HSE06-D3(BJ)//r2SCAN+rVV10 run on hydroxylated (-111) surface of monoclinic ZrO2, bearing 4.5 bridging OH groups per square nanometre, reaction O-H* + O-Zr(NEtMe)3* → (O)2Zr(NEtMe)2* + HNEtMe (later ligand exchange; following O-H* + Zr(NEtMe)4 → O-Zr(NEtMe)3* + HNEtMe; the grafted Zr is bonded to two O of the surface), 1.33 nm² supercell (remark: r2SCAN+rVV10 missed its lab check on barriers) finished: activation energy barrier (Ea) = 1.23 eV, reverse barrier from the adsorbed products = 0.56 eV
B2GP-PLYP-D3(BJ)//ωB97X-D3(BJ) run on gas-phase dissociative ionization e⁻ + ZnEt(vinyl) → Zn(vinyl) + C2H5⁺ + 2 e⁻ (remark: not checked against measurements) finished: 0 K thermochemical threshold energy = 10.93 eV
HSE06//r2SCAN+rVV10 run on β-phase Si3N4(0001) with 6.0 nm⁻² NH2 and 6.0 nm⁻² NH, with 6.0 nm⁻² NH2 exchanged for Cl, 1.50 nm² supercell finished: modification-induced vacuum level shift, measured against the potential deep inside the slab = 2.28 eV
harmonic transition-state theory on r2SCAN+rVV10//rev-vdW-DF2 run on N2* → 2 N* on W(110) (remark: the same calculation in rev-vdW-DF2 missed its lab check on barriers) finished: log10 kf(200 °C) in s⁻¹ = 8.9, log10 kf(300 °C) in s⁻¹ = 9.7, log10 kf(400 °C) in s⁻¹ = 10.2, log10(k_rev/s⁻¹) at 300 °C, per site at unit coverages = -10.5, log10 γ at 300 °C, γ = reaction probability per gas-surface collision = 0.0
scalar-relativistic LDA run on an isolated pair of neutral Ru and La atoms, lowest electronic state found, head-on collision, by centre-of-mass energy (remark: not checked against measurements) finished: turning-point distance for a collision energy of 1000 eV = 0.713 Å, turning-point distance for a collision energy of 3000 eV = 0.518 Å
r2SCAN on HSE06 geometries run on low quartz (SiO2), Al–N defect pair (Al_Si–N_O), q = 0, S = 1, approximate C1 symmetry (remark: such values missed their lab check; not corrected for spin contamination; values under 150 MHz may be the supercell's) finished: spin-spin contribution to the zero-field splitting D = 49890 MHz, absolute value of the rhombic ZFS parameter E (spin-spin part) = 76 MHz
BEEF-vdW on rescaled rev-vdW-DF2 geometries run on As in place of one Mo atom 2.1 Å below the Mo(110) surface (remark: the same calculation in rev-vdW-DF2 missed its lab check on pure metals) finished: ΔE_sub (As from AsH3(g) − 3/2 H2(g), Mo to Mo(s)) = -0.10 eV, E_seg (vs. equivalent site 4.4 Å deep, negative when this site is preferred) = 0.18 eV
LAK ΔSCF on r2SCAN geometries run on amorphous indium gallium zinc oxide with an atomic ratio of In:Ga:Zn = 1:1:4, Zn atom (neighbours O at 1.91, 1.96, 1.96 and 2.15 Å; nearest metal Zn at 2.87 Å; 2.56 Å from the defect) at interstitial H (charge +1; as a hydroxyl; nearest metals Zn at 2.5 Å, Zn at 2.5 Å, Zn at 2.6 Å, Zn at 2.7 Å and Ga at 3.2 Å) (remark: not checked against measurements; a learned potential made the glass; without the cell's charged background, about 0.2 eV higher per unit of positive charge) finished: ΔBE(Zn 2p) relative to the Zn mean in the defect-free film = 0.35 eV
PBE0-D3(BJ)//ωB97X-D3(BJ) run on the gas-phase ion-pair formation e⁻ + CF3CN → CF2CN⁺ + F⁻ + e⁻, parent molecule: trifluoroacetonitrile (remark: not checked against measurements) finished: 0 K thermochemical threshold energy = 11.17 eV
r2SCAN ΔSCF on r2SCAN+rVV10 geometries run on Ir(111)-(2×2)-O (θ = 1/4, fcc sites), surface Ir atom (bonded to 9 Ir, and to C of the adsorbate; 1.2 Å below the adsorbate-free surface's top heavy atom; one of 2 alike) beside reacted GaMe3 (split into CH3Ga (on Ir) and 2 × CH3 (on Ir)), 0.98 nm⁻² coverage (remark: its lab check passed, but had no case like this; other products may be lower) finished: binding energy Eb of the iridium 4f7/2 level with respect to the Fermi energy after calibration to one experimental line = 60.37 eV, ΔBE(Ir 4f7/2) vs. the substrate peak = -0.44 eV, initial-state component of the Ir 4f7/2 binding energy shift with respect to the substrate line = -0.55 eV, core-hole screening contribution to the Ir 4f7/2 BE shift relative to the substrate signal = 0.11 eV
harmonic transition-state theory on rev-vdW-DF2 run on bond cleavage in NH3* yielding NH2* and H* on the (0001) facet of Ru after preadsorption of 1.3 C5H4Et per nm², supercell area of 1.59 nm² (remark: this method missed its lab check on clean surfaces' barriers) finished: log10 kf(200 °C) in s⁻¹ = 1.9, log10 kf(300 °C) in s⁻¹ = 3.8, log10 kf(400 °C) in s⁻¹ = 5.2, log10(k_rev/s⁻¹) at 300 °C, per site at unit coverages = 1.6
r2SCAN+rVV10 run on TiCl4/Ge(111):H, with each top-layer Ge bonded to a single H, not dissociated, surface concentration 0.80E14 cm-2 (remark: the gap nearly closes, so it's sensitive to the cell and method) finished: net Bader charge of the adsorbate = -0.04 e, adsorption-induced vacuum level shift = 0.11 eV
r2SCAN+rVV10 run on GaN(0001), with three F for every four top Ga atoms, band of the Ga-F stretch of F bonded to Ga (3 modes per cell), 1.0 nm² cell (remark: the slab has an unscreened polarization field) finished: lower end of the band's harmonic frequency range = 643 cm^-1, maximum harmonic wavenumber among the band's modes = 660 cm^-1, harmonic vibrational frequency for an electric field normal to the surface = 660 cm^-1, harmonic wavenumber for an electric field parallel to the surface = 644 cm^-1
r2SCAN + T-matrix and Boltzmann transport run on bixbyite In2O3 (Ia-3, no. 206), vanadium on the In site, In position of site symmetry C2, defect charge +2, defect density 1E20/cm³, electron-phonon scattering not included (remark: this method missed its lab check on dopants that give free carriers; the defect's scattering is probably a little low) finished: κL (300 K, defect IFC perturbation only) = 11.2 W m⁻¹ K⁻¹
PBEsol run on Al–Gd co-doped polar o-phase HfO2 (Pca2_1) with Al on 3.12% and Gd on 3.12% of cation sites, compensated by vacancies on 1.56% of O sites, zero external stress, random alloy modelled by one Hf30AlGdO63 SQS (remark: not checked against measurements) finished: unit-cell dimension a = 5.237 Å, unit-cell parameter b = 5.029 Å, lattice constant c = 5.062 Å
r2SCAN+rVV10 run on amorphous Al2O3 surface with an OH density of 7.2 nm⁻², MoCl5 adsorbed on a full inhibitor layer of hexafluoroacetylacetone (enol) (bound by Hhfac + OH* → C5HO2F6* + H2O; 2.7 per nm²), surface cell area 1.11 nm² (remark: one patch of a glass that a learned potential made; the slab has a lower form) finished: smallest separation between an Cl atom of the molecule and an F atom of an inhibitor = 3.17 Å, Mo height of the precursor above the pristine layer's top heavy atom = 1.2 Å, Bader net charge of the adsorbate = 0.02 e